Simulation summary

| Crystal | Symmetry | Functional | Average distance between Nb and its 7 nearest neighbours [Å] |
|---|---|---|---|
| monoclinic YNbO₄ | P2₁, No. 4 | DFT-PBE | 2.085 |